amorphous InGaZnO$_4$ generated with a cooling rate of 3 K/ps, In atom (with a share of the trapped electrons; neighbours O at 2.05, 2.20 and 2.29 Å; H at 1.79 Å; nearest metal In at 2.85 Å; 1.79 Å from the defect) at an O vacancy holding one H (charge -1; as H on metal; the missing O was bonded to 3 In; nearest metals In at 1.9 Å, In at 1.9 Å, In at 2.0 Å, Zn at 2.9 Å and Ga at 3.5 Å) by HSE06 ΔSCF on r2SCAN geometries (remark: not checked against measurements; a learned potential made the glass; metals trap two of the electrons, and in HSE06 such forms are almost never as stable as charge +1; includes a lasting rearrangement of the glass; without the cell's charged background, about 0.2 eV higher per unit of positive charge) → core-level In 3d binding-energy shift (relative to its element's mean in the defect-free film) -0.25 eV